First-principles data

The (2 1 0) surface of Ta3Sn in Pm-3n was studied in r²SCAN+rVV10, where its surface energy equals 2.54 J/m².